Simulation summary

amorphous InGaZnO4 cooled from the melt at 3 K/ps, In atom (bonded to 5 O; 3.03 Å from the defect) at interstitial H (charge +1; as a hydroxyl; nearest metals Ga at 2.3 Å, Ga at 2.7 Å, In at 2.8 Å, Zn at 2.9 Å and In at 3.0 Å) by LAK on r2SCAN geometries (remark: such values missed their lab check, which had only other elements; a learned potential made the glass; includes a lasting rearrangement of the glass) → indium-115 quadrupolar coupling C_Q 129 MHz